Simulation summary

a single Mn adatom on Cu(110) under 3% of biaxial tension by transition-state theory on PBEsol with r2SCAN+rVV10's prefactor (remark: not checked against measurements; the adatom is metastable, as it's lower once it enters or rearranges the surface; only a scale, as the barrier is under 3 kT) -> rate per path of hopping in the easiest direction (400 °C) 1.7e+11 s⁻¹
one adsorbed Ta atom on an Mo(211) substrate by transition-state theory on PBEsol with r2SCAN+rVV10's prefactor (remark: the same calculation in r2SCAN+rVV10 missed its lab check on barriers) -> rate per path of hopping in the easiest direction (25 °C) 1500 s⁻¹, rate per path of hopping in the easiest direction (100 °C) 100000 s⁻¹, rate per path of hopping in the easiest direction (250 °C) 1.2e+07 s⁻¹, rate per path of hopping in the easiest direction (400 °C) 1.8e+08 s⁻¹
one adsorbed Sn atom on the bare (110) surface of RuAl by transition-state theory on RPBE with rev-vdW-DF2's prefactor (remark: the same calculation in r2SCAN+rVV10 missed its lab check on barriers) -> rate per path of hopping in the easiest direction (25 °C) 73 s⁻¹, rate per path of hopping in the easiest direction (100 °C) 11000 s⁻¹, rate per path of hopping in the easiest direction (250 °C) 3.1e+06 s⁻¹, rate per path of hopping in the easiest direction (400 °C) 7.1e+07 s⁻¹
one adsorbed Pd atom on the bare (100) surface of TiC by transition-state theory on r2SCAN+rVV10 (remark: this method missed its lab check on barriers) -> rate per path of hopping in the easiest direction (25 °C) 2.8e+07 s⁻¹, rate per path of hopping in the easiest direction (100 °C) 2e+08 s⁻¹, rate per path of hopping in the easiest direction (250 °C) 1.9e+09 s⁻¹, rate per path of hopping in the easiest direction (400 °C) 6.8e+09 s⁻¹
O/WC(0001) (W-terminated, clean), single adatom by transition-state theory on RPBE with r2SCAN+rVV10's prefactor (remark: the same calculation in r2SCAN+rVV10 missed its lab check on barriers) -> rate per path of hopping in the easiest direction (25 °C) 0.0019 s⁻¹, rate per path of hopping in the easiest direction (100 °C) 2.8 s⁻¹, rate per path of hopping in the easiest direction (250 °C) 12000 s⁻¹, rate per path of hopping in the easiest direction (400 °C) 1.2e+06 s⁻¹
lone H adatom on bare wurtzite ZnO(10-10) by transition-state theory on rev-vdW-DF2 with r2SCAN+rVV10's prefactor (remark: the same calculation in r2SCAN+rVV10 missed its lab check on barriers) -> rate per path of hopping in the easiest direction (25 °C) 3e-05 s⁻¹, rate per path of hopping in the easiest direction (100 °C) 0.11 s⁻¹, rate per path of hopping in the easiest direction (250 °C) 1200 s⁻¹, rate per path of hopping in the easiest direction (400 °C) 200000 s⁻¹
one Cr adatom on Si(111):Cl (one Cl on each surface Si) by transition-state theory on HSE06//r2SCAN+rVV10 with r2SCAN+rVV10's prefactor (remark: the same calculation in r2SCAN+rVV10 missed its lab check on barriers; the adatom is metastable, as it's lower once it enters or rearranges the surface; the program warned about an electronic state; only a scale, as the barrier is under 3 kT) -> rate per path of hopping in the easiest direction (100 °C) 2.5e+11 s⁻¹, rate per path of hopping in the easiest direction (250 °C) 5.6e+11 s⁻¹, rate per path of hopping in the easiest direction (400 °C) 8.7e+11 s⁻¹
one adsorbed Au atom on an W(100) substrate by transition-state theory on RPBE with r2SCAN+rVV10's prefactor (remark: the same calculation in r2SCAN+rVV10 missed its lab check on barriers) -> rate per path of hopping in the easiest direction (25 °C) 7.6e+07 s⁻¹, rate per path of hopping in the easiest direction (100 °C) 5.4e+08 s⁻¹, rate per path of hopping in the easiest direction (250 °C) 5e+09 s⁻¹, rate per path of hopping in the easiest direction (400 °C) 1.7e+10 s⁻¹
a single Ti adatom on Ru(10-10) by transition-state theory on RPBE with PBEsol's prefactor (remark: the same calculation in r2SCAN+rVV10 missed its lab check on barriers; the program warned about an electronic state; the slab's magnetism may be an artefact; only a scale, as the barrier is under 3 kT) -> rate per path of hopping in the easiest direction (250 °C) 4.4e+11 s⁻¹, rate per path of hopping in the easiest direction (400 °C) 7.1e+11 s⁻¹
individual molybdenum atom adsorbed on the (111) surface of platinum under an equibiaxial compressive strain of 1.5% by transition-state theory on PBEsol with r2SCAN+rVV10's prefactor (remark: not checked against measurements) -> rate per path of hopping in the easiest direction (25 °C) 1.3e+08 s⁻¹, rate per path of hopping in the easiest direction (100 °C) 1.2e+09 s⁻¹, rate per path of hopping in the easiest direction (250 °C) 1.6e+10 s⁻¹, rate per path of hopping in the easiest direction (400 °C) 6.4e+10 s⁻¹
a single Y adatom on Rh(100) by transition-state theory on r2SCAN+rVV10 (remark: this method missed its lab check on barriers; the program warned about an electronic state) -> rate per path of hopping in the easiest direction (25 °C) 6000 s⁻¹, rate per path of hopping in the easiest direction (100 °C) 310000 s⁻¹, rate per path of hopping in the easiest direction (250 °C) 2.7e+07 s⁻¹, rate per path of hopping in the easiest direction (400 °C) 3.3e+08 s⁻¹
a single Ru adatom on monolayer MoTe2 by transition-state theory on PBEsol with r2SCAN+rVV10's prefactor (remark: the same calculation in r2SCAN+rVV10 missed its lab check on barriers; the adatom is metastable, as it's lower once it enters or rearranges the surface) -> rate per path of hopping in the easiest direction (25 °C) 1.4e-05 s⁻¹, rate per path of hopping in the easiest direction (100 °C) 0.050 s⁻¹, rate per path of hopping in the easiest direction (250 °C) 550 s⁻¹, rate per path of hopping in the easiest direction (400 °C) 98000 s⁻¹
isolated Au adatom on graphene under 1.5% biaxial tensile strain by transition-state theory on PBEsol with r2SCAN+rVV10's prefactor (remark: the same calculation in r2SCAN+rVV10 missed its lab check on barriers; only a scale, as the barrier is under 3 kT) -> rate per path of hopping in the easiest direction (25 °C) 1.5e+11 s⁻¹, rate per path of hopping in the easiest direction (100 °C) 2e+11 s⁻¹, rate per path of hopping in the easiest direction (250 °C) 2.7e+11 s⁻¹, rate per path of hopping in the easiest direction (400 °C) 3.2e+11 s⁻¹
one adsorbed Ga atom on an Pd(100) substrate by transition-state theory on RPBE with PBEsol's prefactor (remark: the same calculation in r2SCAN+rVV10 missed its lab check on barriers; the slab's magnetism may be an artefact) -> rate per path of hopping in the easiest direction (25 °C) 0.44 s⁻¹, rate per path of hopping in the easiest direction (100 °C) 190 s⁻¹, rate per path of hopping in the easiest direction (250 °C) 190000 s⁻¹, rate per path of hopping in the easiest direction (400 °C) 8.9e+06 s⁻¹
single aluminum adatom supported on monolayer HfS2 in the 1T phase by transition-state theory on rev-vdW-DF2 with r2SCAN+rVV10's prefactor (remark: the same calculation in r2SCAN+rVV10 missed its lab check on barriers) -> rate per path of hopping in the easiest direction (25 °C) 1.2e+10 s⁻¹, rate per path of hopping in the easiest direction (100 °C) 3.6e+10 s⁻¹, rate per path of hopping in the easiest direction (250 °C) 1.3e+11 s⁻¹
a single Nb adatom on Ni(111) by transition-state theory on RPBE (remark: the same calculation in r2SCAN+rVV10 missed its lab check on barriers) -> rate per path of hopping in the easiest direction (25 °C) 4.3e+10 s⁻¹, rate per path of hopping in the easiest direction (100 °C) 1e+11 s⁻¹
a single Ir adatom on Al(111) under 3% of biaxial tension by transition-state theory on PBEsol (remark: not checked against measurements; the adatom is metastable, as it's lower once it enters or rearranges the surface; it's partly embedded in the top layer; the prefactor is assumed, and may be tenfold off) -> rate per path of hopping in the easiest direction (25 °C) 3.1 s⁻¹, rate per path of hopping in the easiest direction (100 °C) 1100 s⁻¹, rate per path of hopping in the easiest direction (250 °C) 1.1e+06 s⁻¹, rate per path of hopping in the easiest direction (400 °C) 5e+07 s⁻¹
one adsorbed Mn atom on an Os(0001) substrate by transition-state theory on RPBE with r2SCAN+rVV10's prefactor (remark: the same calculation in r2SCAN+rVV10 missed its lab check on barriers) -> rate per path of hopping in the easiest direction (25 °C) 8.4e+08 s⁻¹, rate per path of hopping in the easiest direction (100 °C) 4.2e+09 s⁻¹, rate per path of hopping in the easiest direction (250 °C) 2.6e+10 s⁻¹, rate per path of hopping in the easiest direction (400 °C) 7.3e+10 s⁻¹
one adsorbed Bi atom on an Au(100) substrate by transition-state theory on RPBE with r2SCAN+rVV10's prefactor (remark: the same calculation in r2SCAN+rVV10 missed its lab check on barriers) -> rate per path of hopping in the easiest direction (25 °C) 0.27 s⁻¹, rate per path of hopping in the easiest direction (100 °C) 100 s⁻¹, rate per path of hopping in the easiest direction (250 °C) 85000 s⁻¹, rate per path of hopping in the easiest direction (400 °C) 3.6e+06 s⁻¹
isolated P atom on pristine W2N(001) (tetragonal, prototype β-Mo2N) by transition-state theory on rev-vdW-DF2 (remark: the same calculation in r2SCAN+rVV10 missed its lab check on barriers; the surface is metastable, as it has a lower form) -> rate per path of hopping in the easiest direction (25 °C) 2.1e-24 s⁻¹, rate per path of hopping in the easiest direction (100 °C) 5.1e-17 s⁻¹, rate per path of hopping in the easiest direction (250 °C) 1.3e-08 s⁻¹, rate per path of hopping in the easiest direction (400 °C) 0.00058 s⁻¹
single platinum adatom supported on monolayer PtSe2 in the 1T phase by transition-state theory on rev-vdW-DF2 with r2SCAN+rVV10's prefactor (remark: the same calculation in r2SCAN+rVV10 missed its lab check on barriers; only a scale, as the barrier is under 3 kT) -> rate per path of hopping in the easiest direction (100 °C) 8.9e+10 s⁻¹, rate per path of hopping in the easiest direction (250 °C) 1.9e+11 s⁻¹, rate per path of hopping in the easiest direction (400 °C) 2.9e+11 s⁻¹
a single Al adatom on monolayer h-BN by transition-state theory on PBEsol with r2SCAN+rVV10's prefactor (remark: the same calculation in r2SCAN+rVV10 missed its lab check on barriers; only a scale, as the barrier is under 3 kT) -> rate per path of hopping in the easiest direction (25 °C) 1.6e+11 s⁻¹, rate per path of hopping in the easiest direction (100 °C) 2.4e+11 s⁻¹, rate per path of hopping in the easiest direction (250 °C) 3.9e+11 s⁻¹, rate per path of hopping in the easiest direction (400 °C) 5e+11 s⁻¹
single F adatom on bare CoSi2(111), ending in a Si-Co-Si trilayer by transition-state theory on r2SCAN+rVV10 (remark: this method missed its lab check on barriers) -> rate per path of hopping in the easiest direction (25 °C) 9.4e-10 s⁻¹, rate per path of hopping in the easiest direction (100 °C) 2.2e-05 s⁻¹, rate per path of hopping in the easiest direction (250 °C) 2.0 s⁻¹, rate per path of hopping in the easiest direction (400 °C) 1200 s⁻¹
one adsorbed Ta atom on an Ir(100) substrate by transition-state theory on RPBE with r2SCAN+rVV10's prefactor (remark: the same calculation in r2SCAN+rVV10 missed its lab check on barriers) -> rate per path of hopping in the easiest direction (25 °C) 5.2e-13 s⁻¹, rate per path of hopping in the easiest direction (100 °C) 4.6e-08 s⁻¹, rate per path of hopping in the easiest direction (250 °C) 0.020 s⁻¹, rate per path of hopping in the easiest direction (400 °C) 27 s⁻¹